Computed values

Ta(CH3)3Cl2* → Ta(CH3)2Cl2* + CH3* on Al-terminated Al3Ta(110) with 7.2 CH3 nm⁻² preadsorbed, supercell area of 1.4 nm² | rev-vdW-DF2 (remark: this method missed its lab check on clean surfaces' barriers; the layer has a lower arrangement that the search missed; the barrier may be too high, as the path starts above the reactants' lowest state; the layer rearranges into a higher form than its reference, and a lower one may exist; a lower path may have been missed; only an estimate, as no saddle converged; DFT didn't follow the whole path) | activation barrier from the adsorbed reactant 1.41 eV | energy of the transition state relative to the gas-phase reactant 1.06 eV
the reaction Rh(MeCp)(chd)* → Rh(cyclo[C(CH2)CHCHCHCH])(chd)* + H* on Rh(211) precovered with 11.2 H per nm², 1.78 nm² cell, chd: 1,3-cyclohexadiene | r2SCAN+rVV10//rev-vdW-DF2 (remark: the same calculation in rev-vdW-DF2 missed its lab check on clean surfaces' barriers; an adsorbate's ring lies on the surface, and has nearly left its metal; the saddle has no imaginary mode on a rigid slab; the slab's lower magnetic state isn't used) | activation barrier from the adsorbed reactant 0.71 eV
loss of one H atom from adsorbed HCO to the Ir(100) surface, leaving CO* and H* | rev-vdW-DF2 (remark: this method missed its lab check; the saddle is mainly another motion than the bond's breaking) | activation barrier from the adsorbed reactant 0.71 eV
SiH2I2* ⟶ SiHI2* + H* on a 8.9 nm⁻² Cl-precovered, Si-terminated IrSi(011) surface (b < a < c), supercell area of 1.57 nm² | r2SCAN+rVV10//rev-vdW-DF2 (remark: the same calculation in rev-vdW-DF2 missed its lab check on clean surfaces' barriers; it may split as it lands; only an estimate, as no saddle converged) | activation barrier from the adsorbed reactant 1.03 eV
reaction AlH3(N(CH3)3)* → AlH3* + N(CH3)3* on Al/Sc-terminated Al3Sc(111) precovered with 6.9 Cl per nm², supercell area of 1.16 nm² | RPBE//rev-vdW-DF2 (remark: an adsorbed state may be short-lived; it may split as it lands; only an estimate, as no saddle converged) | activation barrier from the adsorbed reactant 0.33 eV
dissociation of adsorbed CoH(PF3)4 into adsorbed Co(PF3)4 and adsorbed H on the Si-terminated (111) surface of CoSi2 precovered with 8.1 H per nm², supercell area of 1.49 nm² | RPBE//rev-vdW-DF2 (remark: the layer has a lower arrangement that the search missed; the reactant is unbound in this method, so this means little) | activation barrier from the adsorbed reactant 0.64 eV
the reaction Al(C2H5)3* → Al(C2H5)2* + C2H5* on Al-terminated Al3Ti(110) precovered with 2.9 N(CH3)2 per nm², 1.4 nm² cell | rev-vdW-DF2 (remark: this method missed its lab check on clean surfaces' barriers; it may split as it lands) | activation barrier from the adsorbed reactant 0.37 eV
Al(C2H5)3* → Al(C2H5)2* + C2H5* over NiAl(110) terminated by Al and Ni, acac precoverage 1.2 nm⁻², 1.64 nm² cell, acac: acetylacetonate | rev-vdW-DF2 (remark: this method missed its lab check on clean surfaces' barriers) | activation barrier from the adsorbed reactant 0.29 eV | energy of the transition state relative to the gas-phase reactant -0.96 eV
*H2O → *OH + *H on CH2CHCH2*-precovered Ru(0001), 2.9 CH2CHCH2* nm⁻², supercell area of 1.02 nm² | RPBE//rev-vdW-DF2 (remark: the reactant is unbound in this method, so this means little) | activation barrier from the adsorbed reactant 0.68 eV
the reaction Ti(N(CH3)2)4* → Ti(N(CH3)2)3* + N(CH3)2* on Si-terminated C54-TiSi2(111) precovered with 3.9 N(CH3)2 per nm², 1.82 nm² cell | rev-vdW-DF2 (remark: this method missed its lab check on clean surfaces' barriers; the search may have missed a lower arrangement of the layer) | activation barrier from the adsorbed reactant 2.36 eV | energy of the transition state relative to the gas-phase reactant 1.77 eV
reaction Ti(NH2)Cp2* → TiCp2(NH)* + H* on N/Ti-terminated TiN(100) | RPBE//rev-vdW-DF2 | activation barrier from the adsorbed reactant 1.07 eV
the reaction Cu(hfac)(cod)* → Cu(cyclo[CH2CH2CHCHCH2CHCHCH])(hfac)* + H* on Al-terminated θ-CuAl2(001) precovered with 1.6 CH3CH(CH2)CH3 per nm², 1.83 nm² cell, cod: 1,5-cyclooctadiene, hfac: hexafluoroacetylacetonate | optB88-vdW//rev-vdW-DF2 (remark: the same calculation in rev-vdW-DF2 missed its lab check on clean surfaces' barriers; the surface itself rearranges; an adsorbed state may be short-lived; it may split as it lands; the layer has a lower arrangement that the search missed) | activation barrier from the adsorbed reactant 1.46 eV
reaction Cu(CH3C(O)CHC(CH2)O)(acac)* → Cu(acac)* + CH3C(O)CHC(CH2)O* on Al/Cu-terminated η2-CuAl(001) (axes b < c < a), acac: acetylacetonate | r2SCAN+rVV10//rev-vdW-DF2 (remark: the same calculation in rev-vdW-DF2 missed its lab check) | activation barrier from the adsorbed reactant 1.41 eV
CH3 loss from Al(CH3)3* to give Al(CH3)2* and CH3* on Mo(321) with a pre-existing adlayer of 7.2 CH3 per nm², supercell area of 1.11 nm² | RPBE//rev-vdW-DF2 (remark: it may split as it lands; the saddle has no imaginary mode on a rigid slab; the layer rearranges into a higher form than its reference, and a lower one may exist; the search may have missed a lower arrangement of the layer; the reactant is unbound in this method, so this means little) | activation barrier from the adsorbed reactant 2.00 eV
reaction Hf(cyclo[CCHCHCHCH])(Cp)* → Hf(Cp)* + cyclo[CCHCHCHCH]* on Si-terminated HfSi(210) (axes b < c < a) | r2SCAN+rVV10//rev-vdW-DF2 (remark: the same calculation in rev-vdW-DF2 missed its lab check) | activation barrier from the adsorbed reactant 1.05 eV
MoF5* dissociation into MoF4* and F* on the Si-terminated (112) surface of tetragonal MoSi2 with 5.6 preadsorbed I atoms per nm², supercell area of 1.24 nm² | r2SCAN+rVV10//rev-vdW-DF2 (remark: the same calculation in rev-vdW-DF2 missed its lab check on clean surfaces' barriers; the surface itself rearranges; the layer rearranges into a higher form than its reference, and a lower one may exist; the search may have missed a lower arrangement of the layer; further bonds break past the saddle) | activation barrier from the adsorbed reactant 0.51 eV | energy of the transition state relative to the gas-phase reactant -0.90 eV
loss of one O atom from adsorbed CCHCHCHO to the Pt(111) surface, leaving CHCHCHC* and O* | optB88-vdW//rev-vdW-DF2 (remark: the same calculation in rev-vdW-DF2 missed its lab check) | activation barrier from the adsorbed reactant 1.55 eV
the reaction SiHCl3* → SiHCl2* + Cl* on Si-terminated MnP-type RhSi(011) (axes b < a < c) precovered with 12.6 Si per nm², 1.58 nm² cell | optB88-vdW//rev-vdW-DF2 (remark: the same calculation in rev-vdW-DF2 missed its lab check on clean surfaces' barriers; the search may have missed a lower arrangement of the layer; the saddle is mainly another motion than the bond's breaking) | activation barrier from the adsorbed reactant 0.41 eV | energy of the transition state relative to the gas-phase reactant -0.13 eV
bond scission in Al(CH3)2Cl* to give Al(CH3)Cl* and CH3* on the IrAl(110) slab terminated by Al and Ir and precovered with iridium at 15.6 atoms/nm², supercell area of 1.02 nm² | optB88-vdW//rev-vdW-DF2 (remark: the same calculation in rev-vdW-DF2 missed its lab check on clean surfaces' barriers; a bond is so stretched that an adsorbate may be little more than its pieces; an adsorbed state may be short-lived; it may split as it lands; further bonds break past the saddle) | activation barrier from the adsorbed reactant 0.09 eV
reaction Al(CH3)2Cl* → Al(CH3)2* + Cl* on Al-terminated γ-TiAl(110) precovered with 4.4 N(CH3)2 per nm², supercell area of 1.37 nm² | RPBE//rev-vdW-DF2 (remark: the saddle has no imaginary mode on a rigid slab; the layer rearranges into a higher form than its reference, and a lower one may exist; the reactant is unbound in this method, so this means little) | activation barrier from the adsorbed reactant 1.90 eV
the reaction CH3C(C)CH2* → CH3C(C)CH* + H* on Al/Ru-terminated RuAl(110) | rev-vdW-DF2 (remark: this method missed its lab check) | activation barrier from the adsorbed reactant 0.58 eV
dissociation of adsorbed Me-amd into CH3NC(CH3)NCH2* and H* on Cu(111), Me-amd: N,N'-dimethylacetamidinate | optB88-vdW//rev-vdW-DF2 (remark: the same calculation in rev-vdW-DF2 missed its lab check) | activation barrier from the adsorbed reactant 1.29 eV
loss of one Cl atom from adsorbed Al(CH3)3Cl to the W(110) surface, leaving Al(CH3)3* and Cl* | RPBE//rev-vdW-DF2 (remark: a bond is so stretched that an adsorbate may be little more than its pieces; only an estimate, as no saddle converged; further bonds break past the saddle) | activation barrier from the adsorbed reactant 0.24 eV
the reaction CH3CH(C)NCHCNC(CH)CH2* → CH3CH(C)NCHCNCCH2* + CH* on Ni(111) | rev-vdW-DF2 (remark: this method missed its lab check) | activation barrier from the adsorbed reactant 0.43 eV
reaction Al(N(CH3)2)(MeCp)* → Al(MeCp)* + N(CH3)2* on Al-terminated D023-ZrAl3(110) | RPBE//rev-vdW-DF2 | activation barrier from the adsorbed reactant 0.65 eV
loss of one Br atom from adsorbed MoOBr to the surface, forming MoO* and Br*, on Si-terminated Mo5Si3(110) | RPBE//rev-vdW-DF2 (remark: the barrier may be too low, as DFT didn't follow the whole path) | activation barrier from the adsorbed reactant 0.85 eV
the reaction Ni(CH2CHCH2)(Cp)* → Ni(CH2CCH2)(Cp)* + H* on Si-terminated NiSi2(111) precovered with 5.2 CH2CHCH2 per nm², 1.15 nm² cell | optB88-vdW//rev-vdW-DF2 (remark: the same calculation in rev-vdW-DF2 missed its lab check on clean surfaces' barriers; the surface itself rearranges; the layer rearranges into a lower form than its reference; the layer has a lower arrangement that the search missed; counts from the reactant's rearranged layer; the top may be too high, as its layer is in a higher form than the reactant's; the search may have missed a lower arrangement of the layer) | activation barrier from the adsorbed reactant 2.60 eV
Al(CH2CHCH2)* → Al* + CH2CHCH2* (Ni2Al3(10-11), Al-terminated) | rev-vdW-DF2 (remark: this method missed its lab check) | activation barrier from the adsorbed reactant 0.61 eV
dissociation of adsorbed H2 into 2 adsorbed H on Si-terminated tetragonal WSi2(112) precovered with N at 9.6 atoms/nm², supercell area of 1.24 nm² | r2SCAN+rVV10//rev-vdW-DF2 (remark: the same calculation in rev-vdW-DF2 missed its lab check on clean surfaces' barriers; the surface itself rearranges; the layer rearranges into a lower form than its reference; the layer has a lower arrangement that the search missed; counts from the reactant's rearranged layer; the top may be too high, as its layer is in a higher form than the reactant's; may include a further rebuilding of the surface) | activation barrier from the adsorbed reactant 1.19 eV
reaction H2* → 2 H* on CH3-precovered (7.7 nm⁻²), Al/Co-terminated CoAl(110), supercell area of 0.91 nm² | optB88-vdW//rev-vdW-DF2 (remark: the same calculation in rev-vdW-DF2 missed its lab check on clean surfaces' barriers; it may split as it lands) | activation barrier from the adsorbed reactant 1.29 eV
the reaction SiCl3OCH3* → SiCl2OCH3* + Cl* on Si-terminated ZrSi2(021) (axes c < a < b) | r2SCAN+rVV10//rev-vdW-DF2 (remark: the same calculation in rev-vdW-DF2 missed its lab check; an adsorbed state has a lower form, perhaps behind a barrier; the saddle is mainly another motion than the bond's breaking) | activation barrier from the adsorbed reactant 0.25 eV
Cl loss from Si2Cl6* to give SiCl2SiCl3* and Cl* on the Si-terminated (10-12) facet of TaSi2 already carrying 11.8 Si adatoms per nm², supercell area of 1.53 nm² | optB88-vdW//rev-vdW-DF2 (remark: the same calculation in rev-vdW-DF2 missed its lab check on clean surfaces' barriers) | activation barrier from the adsorbed reactant 0.70 eV | energy of the transition state relative to the gas-phase reactant -0.17 eV | energy of the transition state less that on the clean surface, both relative to the gas 0.14 eV